| formula | space group | system | theory | result |
|---|---|---|---|---|
| antifluorite Li2S | No. 225 | ε_[111] = -2%, uniaxial | GGA-PBEsol | strain energy 1.751 meV/atom; uniaxial stress σ (positive in tension) -1.679 GPa |
| CaC2 | I4/mmm | +2.4% biaxial strain in the (100) plane | PET-OMAD-S (machine-learned potential) | strain energy 9.456 meV/atom; average in-plane normal stress (+ tensile, − compressive) 3.846 GPa |
| rhombohedral ordered Mg0.5Zn0.5Se | No. 166 | under biaxial strain of +2% in the (0001) plane, other dimensions fixed | SevenNet-l3i5 (machine-learned potential) | strain energy 7.932 meV/atom; average in-plane normal stress (+ tensile, − compressive) 3.010 GPa |
| trigonal ordered In0.5Ga0.5N | No. 156 | (0001) in-plane biaxial strain of -1% | DFT-LDA | strain energy 2.535 meV/atom; average in-plane normal stress (+ tensile, − compressive) -3.123 GPa |
| trigonal CdAs2O6 | No. 162 | ε_[0001] = +0.75%, uniaxial | GGA-PBEsol | strain energy 0.200 meV/atom; uniaxial stress σ (positive in tension) 1.055 GPa |
| rocksalt TiC | - | (110) in-plane biaxial strain of +1.6% | MEAM (force field) | strain energy 8.256 meV/atom; average in-plane normal stress (+ tensile, − compressive) 7.496 GPa |
| tetragonal RbN3 | No. 123 | (100) in-plane biaxial strain of +3% | r2SCAN+D3(BJ) | strain energy 5.591 meV/atom; average in-plane normal stress (+ tensile, − compressive) 1.733 GPa |
| rocksalt CaSe | - | under biaxial strain of +2% in the (001) plane, other dimensions fixed | PBE+D3 | strain energy 8.092 meV/atom; average in-plane normal stress (+ tensile, − compressive) 2.365 GPa |